Q: What does PET-MAD (a learned potential) give for P hopping along Si³⁺-O-Si³⁺ at a Si(001)/SiO2 interface, model B (across 6: Si-O-Si 137°)?
A: The formation energy referenced to the atom in crystalline Si is 4.55 eV and the ΔE of the hop is -0.127 eV.